First-principles data

AlGaV2O8 [C2/m] / DFT-HSE06 / calculated band gap: 4.85 eV
Zr3Ti3Al2Si [P-62m], on the lattice of Zr3Ti3Sn2Si / HISS / calculated band gap: 0.00 eV
Ca2CuIn [P4/mmm], on the lattice of Ca2AgIn / DFT (LDA) / calculated band gap: 0.00 eV
MgV2I6 [C2/m] / rVV10 / calculated band gap: 1.18 eV